| Formula | Method | Size of the barrier's strain [%] |
|---|---|---|
| AlIn3As4 on AlGa3Sb4 at +0% strain, cation first | DFT-PBEsol | 2.33 |
| MgZn3Se2Te2 on +0%-strained Ga2In2PAs3 (cation first) | DFT-PBEsol | 1.93 |